Simulation summary

Ge (Fd-3m) substitutionally doped with 1.4×10²¹ cm⁻³ As (3.12 at.%), periodic array of neutral dopants, at the undoped r2SCAN lattice / DFT (r2SCAN) (remark: rough, as the carriers share unlike valleys) / mean normal strain (ε_xx + ε_yy + ε_zz)/3 on freeing the cell 0.316 % / fractional lattice constant change divided by dopant number density 2.31 Å^3
α-Ga2O3, substitutional magnesium on the gallium site (Mg_Ga) / hybrid DFT (HSE06) / r_min(Mg–O), charge state q = +1 1.91 Å / distance of the Mg atom from the lattice site, charge +1 0.23 Å / r_min(Mg–O), charge state q = -1 2.00 Å / distance of the Mg atom from the lattice site, charge -1 0.02 Å
vanadium on Mo's site in free-standing monolayer MoS2 (2H) under 2% biaxial compression / hybrid DFT (HSE06) (remark: such sites, shapes and spins missed their lab check) / total magnetic moment (spin only) in charge state -1 0.0 Bohr magnetons / separation between the V atom and its closest neighbour, S, for q = -1 2.32 Å / Bader charge of the V atom in charge state -1 1.44 e
low-density amorphous InGaZnO4 (5.53 g/cm³), O atom (bonded to 1 Ga and 3 Zn at 1.86 to 2.08 Å), defect-free, quenched sample 5 / HSE06 on r2SCAN geometries (remark: such values missed their lab check; a learned potential made the glass; the sign means little, as η is near 1) / C_Q(¹⁷O) 2.59 MHz
acetic acid attack in water that cleaves the In–As bond of an In(OH)2(H2O)-AsH2 cluster used to model InAs, 3 further explicit waters, etchant at 1 mol/L, a path on which the metal first binds the new group / ωB97M-V/C-PCM//B3LYP-D4 (remark: this method missed its lab check; includes the metal's uptake of water; the metal may hold too few waters) / G(INT3) − G(separated reactants) at 25 °C with the bond intact and a new non-water group bound to the metal 9.5 kJ mol⁻¹ / Gibbs free energy of the product complex relative to the separated reactants at 25 °C -9.5 kJ mol⁻¹
zinc-blende AlN co-doped with 4.17% Hf on the cation sublattice and 4.17% C on the anion sublattice, stress-free, one quasi-random Al46Hf2C2N46 cell / HSE06 on r2SCAN+rVV10 geometries (remark: not checked against measurements) / valence band edge relative to the wurtzite VBM, with levels aligned at the anions 0.05 eV / CBM relative to wurtzite CBM (aligned at the anions) -1.09 eV
Ti(CH3NCH2)(N(CH3)2)Cl2 adsorbed on Al-terminated γ-TiAl(110) / rev-vdW-DF2 / nearest-neighbour distance from adsorbate Ti to surface Ti 2.75 Å / d_min(Ti–Al), adsorbate Ti to surface Al 2.88 Å / d_min(C–Al), adsorbate C to surface Al 2.09 Å / d_min(C–Ti), adsorbate C to surface Ti 2.55 Å / d_min(H–Ti), adsorbate H to surface Ti 2.07 Å / d_min(N–Al), adsorbate N to surface Al 1.95 Å
Al (Fm-3m), (775) surface plane, unreconstructed, vicinal to (111) / DFT (PBEsol) (remark: not checked against measurements) / E_surf 1.1 J/m2; vs lab value: Al (Fm-3m): mean surface energy 1.14 J/m² (in ultra high vacuum or helium)
oxygen vacancy in amorphous In–Ga–Zn–O (In:Ga:Zn = 3:2:1), 174-atom sample no. 2 / HSE06 (relaxed in HSE06) (remark: a learned potential made the glass; not checked against measurements; the RPA puts such levels lower in energy; corrected for the glass's own relaxation) / defect level +2/0 below E_C (positive = below the CBM), with each charge state at its minimum-energy site 0.07 eV
monoclinic HfO2, substitutional lithium on the hafnium site (Li_Hf), net spin 1 μB at charge 0 and 0 μB at charge -1 / hybrid DFT (HSE06) (remark: from an extrapolated curve; such values missed their lab check) / reorganization energy in charge state 0, from the optimized geometry of charge state -1 1.45 eV / S_HR in charge state 0, from the geometry of charge state -1 43
substrate-free film comprising 8 (111) cation planes of the cubic ZrO2 crystal (P-43m), bare, held to its symmetry / r2SCAN+rVV10 (remark: not checked against measurements; keeps its phase only while its symmetry is held) / average metal–oxygen bond distance for O bonded to 3 cations on the side with the higher vacuum level 2.23 Å / average net Bader charge of O with 3 cation neighbors at the face with the higher E_vac -1.35 e / average metal–oxygen bond distance for O bonded to 4 cations on the side with the higher vacuum level 2.20 Å / average net Bader charge of O with 4 cation neighbors at the face with the higher E_vac -1.34 e
W(110) (clean) vs. a-SiO2 (4.1 OH nm⁻²), initial uptake of HfCl4 after the inhibitor diethyl disulfide (100 Pa; a full layer wherever it stays), precursor at 10 Pa / transition-state theory on r2SCAN+rVV10 (no better than guessing on published processes) (remark: this method missed its lab check on sticking probabilities; first steps on ideal surfaces, not a film's selectivity; one patch of a glass that a learned potential made; the limits are for a further step that takes 1 s or no time; the slab has a lower form; this approach missed its lab check on selectivity; uptake on W(110) is rough) / lower limit of log_10[R_uptake(W(110))/R_uptake(SiO2)] at 150 °C -11.5 / lower limit of log_10[R_uptake(W(110))/R_uptake(SiO2)] at 250 °C -12.8 / lower limit of log_10[R_uptake(W(110))/R_uptake(SiO2)] at 350 °C -13.5 / upper limit of log10(R_W(110)/R_SiO2) for uptake at 150 °C -4.6 / upper limit of log10(R_W(110)/R_SiO2) for uptake at 250 °C -4.6 / upper limit of log10(R_W(110)/R_SiO2) for uptake at 350 °C -4.5
oxidative addition reaction Ru(CO)3 + N2H4 → Ru(NH2)2(CO)3 in the gas phase / PBE0-D3(BJ)//ωB97X-D3(BJ) (remark: the same calculation in ωB97M-V missed its lab check on activation energies; spin-contaminated; a lower saddle may exist) / enthalpy of activation at 298 K (singlet pathway, from separated reactants) -13.7 kJ mol⁻¹
In-Ga-O in the amorphous phase (In:Ga at. ratio 3:1), O atom (bonded to 4 In; 2.67 Å from the defect) at interstitial H (charge +1; as a hydroxyl; nearest metals In at 2.5 Å, In at 2.6 Å, In at 2.8 Å, In at 2.9 Å and In at 2.9 Å) / LAK on r2SCAN geometries (remark: such values missed their lab check; a learned potential made the glass) / C_Q(¹⁷O) 3.29 MHz
gas-phase dissociation Te(OH)(OEt) → Te(OEt) + OH / B2GP-PLYP-D3(BJ)//ωB97X-D3(BJ) (remark: not checked against measurements) / bond dissociation energy at 0 K 2.82 eV
Si-Sn oxidation reaction of SiH3-SnH3 (a molecular model of SiGeSn) with aqueous peroxyacetic acid, 3 further explicit waters, etchant at 1 mol/L, one-step oxidation / ωB97M-V/SMD//B3LYP-D4 (remark: this method missed its lab check) / gas-phase electronic contribution to ΔG‡ at 25 °C 101.2 kJ mol⁻¹ / implicit solvation contribution to the free energy barrier at 25 °C -45.7 kJ mol⁻¹ / ZPE contribution to ΔG‡ at 25 °C 0.3 kJ mol⁻¹ / thermal enthalpy contribution to the Gibbs free energy of activation at 25 °C -1.9 kJ mol⁻¹ / entropic contribution (−TΔS‡) to the Gibbs free energy of activation at 25 °C 53.1 kJ mol⁻¹
amorphous oxide with a metal composition of In:Ga:Zn = 2:1:2, Ga atom (bonded to 5 O; 2.96 Å from the defect) at an O vacancy holding one H (charge -1; as H on metal; the missing O was bonded to 2 In and 2 Zn; nearest metals Zn at 2.0 Å, In at 2.1 Å, In at 2.3 Å, Zn at 2.4 Å and Ga at 2.7 Å) / DFT (r2SCAN) (remark: such values missed their lab check; a learned potential made the glass; it may ionize in a larger cell; metals trap two of the electrons, and in HSE06 such forms are almost never as stable as charge +1) / gallium-71 quadrupolar coupling C_Q 11.8 MHz / asymmetry parameter of the nuclear quadrupole interaction 0.57
BAs (F-43m), Frank partial bounding an intrinsic stacking fault, Burgers vector 1/3⟨111⟩, line along ⟨110⟩, fault plane (111), core structure: 5/7 ring, with every atom fourfold, dipole array with cores 14 Å apart / dielectric-dependent r2SCAN hybrid on r2SCAN geometries (remark: the same calculation in r2SCAN missed its lab check; the cell has little or no gap, so it may not be converged; an electronic state is unsure; the structures' cores lie at unlike spacings) / relative core energy ΔE_core (vs the r2SCAN ground-state core, mean of As and B cores) 0.398 eV/Å
Pd2Si (P-62m), (10-11) surface plane, outer planes as cut: Pd/Pd/Si/PdSi at depths of 0.0/0.5/0.7/1.2 Å / r2SCAN+rVV10//rev-vdW-DF2 (remark: not checked against measurements) / E_surf (at mid-range chemical potentials) 1.9 J/m2
alpha-GeTe (R3m), potassium interstitial defect (K_i) / hybrid DFT (HSE06) (remark: the carriers may be the host's own; a lower state may be missing; the guest may have taken a host atom's site; a further charge may be stable; this method missed its lab check) / only stable charge state q 1 e
SiClCH3* dissociation into CH3* and SiCl* on Ni(111) / harmonic transition-state theory on optB88-vdW//rev-vdW-DF2 (remark: the same calculation in rev-vdW-DF2 missed its lab check on barriers) / 200 °C forward rate constant, log10(k/s⁻¹) 3.5 / 300 °C forward rate constant, log10(k/s⁻¹) 5.0 / 400 °C forward rate constant, log10(k/s⁻¹) 6.1 / log10 k_b (s⁻¹ per site, unit coverages) at 300 °C 6.9
gaseous ZrEtCl, name: chloro(ethyl)zirconium / ωB97M-V//ωB97X-D3(BJ) (remark: the singlet is spin-contaminated, so the true gap may differ much; a ground state's spin is unsure) / E(singlet) − E(triplet) 0.05 eV
*CH3CH2OH → *CH2CH2OH + *H over Mo(110) / RPBE//rev-vdW-DF2 / activation energy (E_a) relative to the adsorbed reactant state 0.92 eV / E_TS − E(gas-phase reactant) 0.78 eV
Al/Rh-terminated RhAl(110) with adsorbed Al(C2H5)F2 / detailed balance with unit sticking on optB88-vdW//rev-vdW-DF2 (remark: the same calculation in rev-vdW-DF2 missed its lab check on binding energies) / log10 of the thermal desorption rate constant k_des in s⁻¹ at 200 °C -2.8 / log10 of the thermal desorption rate constant k_des in s⁻¹ at 300 °C 0.8 / log10 of the thermal desorption rate constant k_des in s⁻¹ at 400 °C 3.3